Q: What does HSE06 give for AgCuSi in P-6m2?
A: The bulk modulus is 107 GPa.

Q: What does PET-MAD-S 1.6 (machine-learned potential) give for monoclinic Li₂LuYSe₄ in P2/m?
A: The bulk modulus is 44 GPa.

Task: estimate the PBEsol result for cubic VPtGa in F4̄3m.
Answer: bulk modulus 176 GPa

Task: estimate the PBEsol result for tetragonal ordered Rb₀.₅Cs₀.₅Ag₂P in I4̄m2.
Answer: bulk modulus 32 GPa